Simulation summary

- Ca2BrF3 (space group Pn-3m): DFT-HSE06 (remark: doubtful: it includes the strain energy of another functional's geometry) mixing enthalpy with respect to Fm-3m CaF₂ and Fm-3m CaBr₂ 373.3 meV atom⁻¹